Simulation summary

compound, system, method, remark, minimum C-W distance between adsorbate C and surface W [angstrom], minimum O-W distance between adsorbate O and surface W [angstrom], largest Δd(C-O) on adsorption [angstrom]
CO2 on the 0.5 ML threefold-O (2×1) precovered W(110) surface, "coverage 0.88 per nm², intact", r2SCAN+rVV10, a lower site may have been missed, 2.17, 2.07, 0.315